the aqueous cleavage of the Si-O bond of SiF-O at a corner of the cage Si4O6, whose other corners bear H (a cluster model of SiO2) by F⁻, 3 further explicit waters, etchant at 1 mol/L, associative path by PBE0-D3(BJ)/SMD//B3LYP-D4 (remark: this method missed its lab check; in ωB97M-V/SMD it lies below a neighboring minimum, so is no barrier from that side) => relative Gibbs energy of TS1 (Si-F formation, 25 °C, separated reactants taken as zero) 39.7 kJ mol⁻¹
isolated Ni⁰–Pb⁰ atom pair, lowest state found, E(AB) − E(A) − E(B) by scalar-relativistic Hartree-Fock (remark: not checked against measurements) => pair potential V(r) at r = 0.8 Å 496.6 eV, pair potential V(r) at r = 0.9 Å 309.0 eV
InGaZnO4 quenched into the amorphous state at 270 K ps⁻¹, O atom (bonded to 2 Ga and 1 Zn; 3.70 Å from the defect) at an O vacancy holding one H (charge -1; as H on metal; the missing O was bonded to 2 In and 1 Zn; nearest metals In at 1.9 Å, In at 2.0 Å, In at 2.6 Å, Ga at 3.2 Å and Ga at 3.3 Å) by LAK on r²SCAN geometries (remark: such values missed their lab check; a learned potential made the glass; metals trap two of the electrons, and in HSE06 such forms are almost never as stable as charge +1; includes a lasting rearrangement of the glass) => ¹⁷O quadrupolar coupling constant C_Q 5.25 MHz
gas-phase reaction Zr(OtBu)4 + NH3 → Zr(NH2)(OtBu)3 + tBuOH by ωB97M(2)//PBE0-D3(BJ) (remark: not checked against measurements; the saddle lies below the separated products; the barrier from the reactants' complex may be much higher) => Δ‡H (one step, 298 K, from separated reactants) 39.0 kJ mol⁻¹
gas-phase dissociation P(OEt)3 → P(OEt)2 + OEt by PBE0-D3(BJ)//ωB97X-D3(BJ) (remark: not checked against measurements; a structure keeps a stray imaginary mode) => ΔE_diss(0 K) 3.69 eV
silicon (Fd-3m, #227), (111) cleavage through a layer of substitutional In on Si sites, 1.95 In atoms/nm² (1 per 4 primitive surface cells), charge-neutral supercell, cleaved between atomic layers 2.36 Å apart by r²SCAN => unrelaxed separation energy at an opening displacement of 2.2 Å 2.873 J m⁻², energy per unit area to pull the two halves far apart without relaxation 3.019 J m⁻²
the reaction Hf(Cp)* → Hf* + (Cp)* on Hf/N-terminated HfN(100) by harmonic transition-state theory on RPBE//rev-vdW-DF2 (remark: the program warned about an electronic state; the saddle has no imaginary mode on a rigid slab; close to its periodic image, so may depend on the cell's size; a much lower path may exist) => log₁₀ of the forward rate constant k_f (s⁻¹) at 200 °C -10.0, log₁₀ of the forward rate constant k_f (s⁻¹) at 300 °C -6.1, log₁₀ of the forward rate constant k_f (s⁻¹) at 400 °C -3.3, log10(k_rev/s⁻¹) at 300 °C, per site at unit coverages 8.0
B1 Co1 W1 (Pnma, #62), crystal structure from r2SCAN, cell edges b, a, c in order of increasing length by r²SCAN + SOC => ρλ along the a axis at constant λ 54.2 ×10⁻¹⁶ Ω m², (ρ₀λ)_b, constant mean free path 28.3 ×10⁻¹⁶ Ω m², c-axis ρ₀λ figure of merit in the constant-mean-free-path approximation 51.8 ×10⁻¹⁶ Ω m², ρ·λ (constant-MFP model, with ρ taken as 3/Tr σ) 41.0 ×10⁻¹⁶ Ω m²
gallium nitride, gold in an interstitial position (Au_i), charge-state-specific ground-state geometry by HSE06 (remark: not checked against measurements) => minimum principal component of the elastic dipole tensor for q = 0 (positive = expansive) 26.8 eV, P_2 (q = 0), elastic dipole tensor eigenvalue with P_1 ≤ P_2 ≤ P_3 (positive for expansion) 27.9 eV, elastic dipole tensor, max. principal value (q = 0, > 0 for expansion) 36.0 eV
non-crystalline SiOₓ of composition x = 1.75 (Si40O70 cell), reaction Si-O + HF → Si-F + H-O of one molecule with one Si-O bond, scissile bond of 1.63 Å chosen to give a low-energy product, attacked Si center 4-fold coordinated by O, departing O 2-fold by Si with a bond angle of 139° by r²SCAN on r²SCAN+rVV10 geometries (remark: the same calculation in r2SCAN+rVV10 missed its lab check on reaction energies; the glass is a bond-switching model) => net reaction energy E_rxn (reference: molecule in vacuum and empty glass matrix, negative values favorable) -0.88 eV
gas-phase dissociation MoCl4(OMe)⁻ → MoCl3(OMe) + Cl⁻ by ωB97M-V//ωB97X-D3(BJ) (remark: not checked against measurements) => energy of dissociation at 0 K 2.46 eV
tetragonal rutile tin dioxide, silver in an interstitial position (Ag_i) by DD-RSH-CAM (remark: a lower state may be missing; this method missed its lab check on levels) => ZPL for capture of a valence-band hole (initial charge state +1) 2.19 eV, Franck–Condon relaxation energy on hole trapping by the +1 charge state 1.47 eV, ⟨ħω⟩ (h⁺ capture, initial q = +1) 46 meV, crossing-point barrier for nonradiative multiphonon hole capture by the center in charge state +1 0.09 eV
zinc-blende ZnS (F-43m, #216), interstitial copper diffusion, path: the lowest for long-range travel, charge +1 by HSE06 (remark: a loosely converged saddle; not checked against measurements) => lowest principal value of the migration dipole tensor, P_saddle − ⟨P_ground⟩ with the ground state averaged over its orientations (positive when it dilates the lattice) -1.3 eV, second-largest eigenvalue of the migration dipole tensor P_sad − ⟨P_gs⟩, ground state averaged over its orientations, positive sign for dilation -1.2 eV, max. principal value of the migration dipole tensor, transition state minus orientational average of the ground state (> 0 for expansion) -1.1 eV
gas-phase dissociative ionization e⁻ + FeCpH(CO)2 → FeCp(CO)2 + H⁺ + 2 e⁻ by PBE0-D3(BJ)//ωB97X-D3(BJ) (remark: not checked against measurements) => thermochemical onset at 0 K 16.11 eV
gas-phase reaction HfF4(NCMe) → HfF4 + MeCN, NCMe: acetonitrile by CCSD(T)//PBE0-D3(BJ) (remark: not checked against measurements) => bond dissociation enthalpy at 298 K 75.8 kJ mol⁻¹
gas-phase dissociative electron attachment e⁻ + TaCl(NMe2) → TaCl + NMe2⁻ by PBE0-D3(BJ)//ωB97X-D3(BJ) (remark: not checked against measurements; a ground state's spin is unsure) => thermochemical onset at 0 K 3.90 eV
AlBrCl* → AlCl* + Br* on Al/Sc-terminated Al3Sc(111) by RPBE//rev-vdW-DF2 (remark: this method puts whole depositions too far uphill) => ΔE of reaction with adsorbates at infinite separation -0.17 eV
adsorbate-free W(110), surface W atom (bonded to 10 W, and to Sn of the adsorbate; level with the adsorbate-free surface's top heavy atom) beside reacted Sn(NMe2)4 (split into C4H12N2Sn (on W) and 2 × C2H6N (on W)), surface coverage 0.88 nm⁻² by r²SCAN ΔSCF on r²SCAN+rVV10 geometries (remark: its lab check passed, but had no case like this; other products may be lower) => W 4f7/2 binding energy (referenced to the Fermi level, calibrated to one measured line) 31.03 eV, ΔE_B(W 4f7/2) relative to the substrate line -0.36 eV, W 4f7/2 initial-state shift vs. the substrate line -0.26 eV, ΔBE_final(W 4f7/2) vs. substrate peak -0.10 eV
alpha-NaHg, structure optimized with r2SCAN, axes chosen so that b > a > c by r²SCAN => ballistic-limit conductance per cross-sectional area, current crossing the (111) plane 0.467 ×10¹⁵ S/m²
iridium monosilicide (Pnma, #62), carbon in an interstitial position (C_i), energetically preferred site, C with 3 Ir and 2 Si neighbors by r²SCAN => q_Bader(C) -1.03 e, Bader atomic volume of carbon 9.2 Å^3
the gas-phase ion-pair formation e⁻ + SiMe(CF3) → Si(CF3)⁺ (rearranged) + CH3⁻ + e⁻ by B2GP-PLYP-D3(BJ)//ωB97X-D3(BJ) (remark: not checked against measurements) => thermochemical onset at 0 K 9.78 eV
reaction CH3NC(CH3)NCH* + O* → CH3NC(CH3)NC* + OH* on the Ru(0001) surface by harmonic transition-state theory on r²SCAN+rVV10//rev-vdW-DF2 (remark: the same calculation in rev-vdW-DF2 missed its lab check on barriers) => log10 of the site-normalized forward rate constant in s⁻¹ at unit coverages, 200 °C -4.6, log10 of the site-normalized forward rate constant in s⁻¹ at unit coverages, 300 °C -1.5, log10 of the site-normalized forward rate constant in s⁻¹ at unit coverages, 400 °C 0.8, log10(k_rev/s⁻¹) at 300 °C, per site at unit coverages 3.5
amorphous 4:2:3 indium-gallium-zinc oxide, Zn atom (bonded to 5 O at 1.90 to 2.37 Å), defect-free, melt-quenched sample 6 by LAK on r²SCAN geometries (remark: such values missed their lab check; a learned potential made the glass) => ⁶⁷Zn NMR quadrupolar coupling parameter C_Q -25.9 MHz
polar Pca2₁ Hf0.5Zr0.5O2 containing Lu on 6.25% of cation sites together with compensating O-site vacancies on 1.56% of O sites, (111) film with ε_xx = ε_yy = +2% in the film plane, one quasirandom Hf15Zr15Lu2O63 supercell, monodomain, index 1 for the long axis, index 3 for the polarization direction relative to fluorite by r²SCAN (remark: not checked against measurements) => effective piezoelectric coefficient d33,f of a clamped film along the film normal 0.21 pm/V